Simulation summary

With r²SCAN+rVV10, we obtain for a surface Zr atom (bonded to 6 O, and to O of the adsorbate; 1.5 Å below the adsorbate-free surface's top heavy atom) beside intact adsorbed BuPO3H2 on hydroxylated monoclinic ZrO2(-111), with 4.5 bridging OH per nm² (coverage 0.75 per nm²) (remark: at best metastable, as a reacted form is lower) a min. Zr-O bond distance of 2.09 Å, a largest bond length d(Zr–O) of 2.32 Å and a length of the Zr-O bond to the adsorbed species of 2.18 Å.